Computed values

zinc blende Si0.5Sn0.5, +2% uniaxial strain along [111], other dimensions held
functional: PBE
remark: doubtful: the gap is so narrow that the bands may be inverted
directional harmonic mean hole mass ⟨1/mh*⟩⁻¹: 0.040 mₑ

C7Hf6Ta (space group C2/m, no. 12)
functional: PET-OMat-S (machine-learned potential)
cell volume per atom: 12.3 A^3/atom

C3GeSi3Sn (space group P3m1, no. 156), +1.5% biaxial strain in the (10-10) plane
functional: PBE
N(E) within ~0.2 eV of EF: 0.154 states/eV per atom

GeSi2 (space group P3m1, no. 156)
functional: PBE
theoretical bandgap energy: 0.42 eV